First-principles data

GGA-PBEsol run on intermetallic Pd4Cu3Ga2 (10-10) [P-3m1], 10.9 Å thin film finished: surface energy per unit area = 1.8 J/m²
PET-MAD-S 1.6 (machine-learned potential) run on MgCdZn2Te4 [P3m1], (11-20) surface, 11.0 Å film finished: surface energy per unit area = 0.3 J/m²
HSE06 run on intermetallic Ru3PtAl4 (11-20) [R-3m], 6.3 Å thin film (remark: doubtful: it includes the strain energy of another functional's geometry) finished: surface energy per unit area = 2.5 J/m²
HSE06 run on Hf2Se3 (hafnium selenide) [C2/c], (010) surface plane, 5.6 Å thin film (remark: doubtful: it includes the strain energy of another functional's geometry) finished: surface energy per unit area = 0.7 J/m²
vdW-DF-cx run on RhAs2 (rhodium arsenide) [P2_1/c], (001) surface plane, 5.6 Å thin film (remark: doubtful: it includes the strain energy of another functional's geometry) finished: surface energy per unit area = 1.3 J/m²
PET-OMat-S+D3(BJ) (machine-learned potential) run on MgCdSe2 (magnesium cadmium selenide) [Cm], (010) surface plane, 10.6 Å thin film finished: surface energy per unit area = 0.6 J/m²
r²SCAN run on Ni3P (nickel phosphide) [Cmcm], (001) surface plane, 16.4 Å thin film finished: surface energy per unit area = 2.1 J/m²
SevenNet-0 (machine-learned potential) run on HfNi3Ge2 [P63/mmc], (10-10) surface, 10.5 Å film finished: surface energy per unit area = 1.2 J/m²
PET-OMat-S+D3(BJ) (machine-learned potential) run on Hf2Pt2InSb (hafnium platinum indium antimonide) [I-42d], (110) surface plane, 8.9 Å thin film finished: surface energy per unit area = 2.0 J/m²
PET-OMAD-S (machine-learned potential) run on PtTe (platinum telluride) [P4_2/mmc], (101) surface plane, 10.2 Å thin film finished: surface energy per unit area = 0.6 J/m²
vdW-DF3-opt1 run on ClF3PdRb2 (110) [Amm2], 5.3 Å thin film (remark: doubtful: it includes the strain energy of another functional's geometry) finished: surface energy per unit area = 0.3 J/m²
HSE06 run on Y2ScInN4 (yttrium scandium indium nitride) [Pmm2], (100) surface plane, 11.9 Å thin film finished: surface energy per unit area = 1.0 J/m²
GGA-PBEsol run on intermetallic Sr2Ag6In (10-10) [P-3m1], 15.9 Å thin film finished: surface energy per unit area = 0.7 J/m²
GGA-PBEsol run on CsRhSe2 (cesium rhodium selenide) [P-3m1], (11-20) surface plane, 7.7 Å thin film finished: surface energy per unit area = 0.5 J/m²
LDA run on Cl2CoS2 (001) [C2/m], 13.9 Å thin film (remark: doubtful: it includes the strain energy of another functional's geometry) finished: surface energy per unit area = 0.5 J/m²
r²SCAN+rVV10+SOC run on intermetallic RhPt4 (10-11) [R-3m], 4.8 Å thin film (remark: doubtful: it includes the strain energy of another functional's geometry) finished: surface energy per unit area = 2.4 J/m²